Within HSE06, antisite N on the B sublattice in h-BN (P63/mmc, No. 194) (at the measured lattice, charge -1, spin 1/2, about Cs symmetry, nucleus: B with 3 N at 1.38 to 1.48 Å, 2.84 Å from the atom with the most spin, mean of 2 alike) (remark: a lower, rearranged state exists) is found to have an e²qQ/h for ¹¹B of 3.61 MHz, a quadrupolar asymmetry parameter ηQ of 0.50, a Voronoi spin population of the atom of 0.016 electrons and an integrated p spin density inside the atomic PAW sphere of 0.007 electrons.